Calculated properties

With derived from r²SCAN and from AFQMC on cohesion (with the RPA's size correction), we obtain for BeGeN2 (space group Pna21) a cohesive energy by AFQMC per volume of 0.5564 eV/Å³. Calculations on cubic O3PbTi with derived from r²SCAN and from AFQMC on cohesion (with the RPA's size correction) yield a cohesive energy by AFQMC per volume of 0.4626 eV/Å³. Calculations on Ag2CaSe2 (space group P-3m1, trigonal) with derived from r²SCAN and from AFQMC on cohesion (with the RPA's size correction) yield a cohesive energy by AFQMC per volume of 0.1508 eV/Å³. With derived from r²SCAN and from AFQMC on cohesion (with the RPA's size correction), we obtain for LiNaS2Zn (space group P3m1, trigonal) a cohesive energy by AFQMC per volume of 0.1823 eV/Å³. With derived from r²SCAN and from AFQMC on cohesion (with the RPA's size correction), we obtain for beta-Mg2P2O7 (space group C2/m) a cohesive energy by AFQMC per volume of 0.5129 eV/Å³.